When CdMg3O4 (Cm, monoclinic) (+5.4% shear strain between [010] and [001]) is calculated with PBE, the mean nearest-neighbour distance is 2.014 angstrom, the minimum distance from O to its nearest neighbors is 1.963 angstrom and the d_max from O to its first coordination shell is 2.212 angstrom.
When GeSi3O8 (P-4, tetragonal) (+1.5% biaxial strain in the (001) plane, other dimensions held) is calculated with r2SCAN, the mean nearest-neighbour distance is 1.628 angstrom, the minimum distance from O to its nearest neighbors is 1.618 angstrom and the d_max from O to its first coordination shell is 1.731 angstrom.
When La2ScAl3O9 (P-3m1, trigonal) (on the lattice of La2YAl3O9) is calculated with r2SCAN, the mean nearest-neighbour distance is 2.021 angstrom and the average Sc-site bond length (12 nearest neighbors) is 2.626 angstrom.
When PrOCl (P4/nmm) (+3% biaxial strain in the (001) plane, other dimensions held) is calculated with LDA, the mean nearest-neighbour distance is 2.572 angstrom, the minimum distance from O to its nearest neighbors is 2.322 angstrom and the d_max from O to its first coordination shell is 2.322 angstrom.
We ran PBE on InSi2TaO8 (I-4m2, tetragonal) (on the lattice of BiSi2TaO8) and found that its mean nearest-neighbour distance is 1.761 angstrom and its average In-site bond length (8 nearest neighbors) is 2.321 angstrom.
When Cs5ClBr4 (I4/m) (+3% shear strain between [100] and [001]) is calculated with PBEsol, the mean nearest-neighbour distance is 3.516 angstrom, the minimum distance from Cs to its nearest neighbors is 3.475 angstrom and the d_max from Cs to its first coordination shell is 3.624 angstrom.
When titanium orthosilicate (P2, monoclinic) (+3.6% biaxial strain in the (001) plane, other dimensions held) is calculated with PBE, the mean nearest-neighbour distance is 1.704 angstrom, the minimum distance from Ti to its nearest neighbors is 1.835 angstrom and the d_max from Ti to its first coordination shell is 1.863 angstrom.
When MgPbZn4S6 (R3m, rhombohedral) (on the lattice of MgCdZn4S6) is calculated with LDA, the mean nearest-neighbour distance is 2.312 angstrom and the average Pb-site bond length (4 nearest neighbors) is 2.719 angstrom.
When TaRuCo2 (P4/mmm) (+5.4% shear strain between [110] and [001]) is calculated with PBE, the mean nearest-neighbour distance is 2.585 angstrom, the minimum distance from Ru to its nearest neighbors is 2.585 angstrom and the d_max from Ru to its first coordination shell is 2.686 angstrom.
When Au2CuSn3 (Cm, monoclinic) (-3% biaxial strain in the (010) plane, other dimensions held) is calculated with r2SCAN, the mean nearest-neighbour distance is 2.633 angstrom, the minimum distance from Au to its nearest neighbors is 2.561 angstrom and the d_max from Au to its first coordination shell is 2.913 angstrom.
We ran LDA on ZrTiPb2 (Pmma, orthorhombic) (+3% uniaxial strain along [100], other dimensions held) and found that its mean nearest-neighbour distance is 2.959 angstrom, its minimum distance from Ti to its nearest neighbors is 2.959 angstrom and its d_max from Ti to its first coordination shell is 3.353 angstrom.
When Ag3Cu3Pb2 (Pmm2, orthorhombic) (on the lattice of Ag3Cu3Sn2) is calculated with LDA, the mean nearest-neighbour distance is 2.646 angstrom and the average Pb-site bond length (12 nearest neighbors) is 2.838 angstrom.
We ran PBEsol on TaTiGe2 (Pmmn, orthorhombic) (on the lattice of HfTiGe2) and found that its mean nearest-neighbour distance is 2.639 angstrom and its average Ta-site bond length (12 nearest neighbors) is 2.917 angstrom.
When Ga2AsSb (Pmm2, orthorhombic) (+2.4% biaxial strain in the (100) plane, other dimensions held) is calculated with PBE, the mean nearest-neighbour distance is 2.593 angstrom, the minimum distance from As to its nearest neighbors is 2.549 angstrom and the d_max from As to its first coordination shell is 2.586 angstrom.
When CoPdNi2 (C2/m, monoclinic) (+2% uniaxial strain along [100], other dimensions held) is calculated with PBE, the mean nearest-neighbour distance is 2.531 angstrom, the minimum distance from Co to its nearest neighbors is 2.541 angstrom and the d_max from Co to its first coordination shell is 2.617 angstrom.
We ran PBEsol on WCrO6 (P21) (+1.8% shear strain between [001] and [100]) and found that its mean nearest-neighbour distance is 1.714 angstrom, its minimum distance from W to its nearest neighbors is 1.783 angstrom and its d_max from W to its first coordination shell is 2.140 angstrom.
We ran PBE on Mg3Cd5O8 (Pm) (on the lattice of Mg3Zn5O8) and found that its mean nearest-neighbour distance is 1.958 angstrom and its average Cd-site bond length (4 nearest neighbors) is 2.120 angstrom.
We ran PBEsol on YScSi2O7 (C2, monoclinic) (on the lattice of YLuSi2O7) and found that its mean nearest-neighbour distance is 1.747 angstrom and its average Sc-site bond length (6 nearest neighbors) is 2.148 angstrom.
We ran LDA on PbPd3S4 (Pmmm) (on the lattice of PbPt3S4) and found that its mean nearest-neighbour distance is 2.358 angstrom and its average Pd-site bond length (4 nearest neighbors) is 2.300 angstrom.
We ran PBE on In3Ga2As5 (I-4m2) (-1.5% biaxial strain in the (100) plane, other dimensions held) and found that its mean nearest-neighbour distance is 2.564 angstrom, its minimum distance from Ga to its nearest neighbors is 2.496 angstrom and its d_max from Ga to its first coordination shell is 2.516 angstrom.
We ran PBE on a free-standing 2D crystal of GeSSe (+3% biaxial strain in its plane) and found that its mean nearest-neighbour distance is 2.529 angstrom, its geometric thickness (center to center of the outermost atoms) is 2.855 angstrom, its minimum distance from Ge to its nearest neighbors is 2.502 angstrom and its d_max from Ge to its first coordination shell is 2.582 angstrom.
We ran PBE on Ba2SrHf3O9 (Cmmm, orthorhombic) (on the lattice of Ba2SrTi3O9) and found that its mean nearest-neighbour distance is 2.154 angstrom and its average Hf-site bond length (6 nearest neighbors) is 1.996 angstrom.
We ran PBEsol on TiZrO4 (Cmmm, orthorhombic) (on the lattice of HfZrO4) and found that its mean nearest-neighbour distance is 2.048 angstrom and its average Ti-site bond length (6 nearest neighbors) is 2.037 angstrom.
We ran PBEsol on LuBiAl2O6 (Fm-3m, cubic) (on the lattice of LuYAl2O6) and found that its mean nearest-neighbour distance is 1.980 angstrom and its average Bi-site bond length (12 nearest neighbors) is 2.586 angstrom.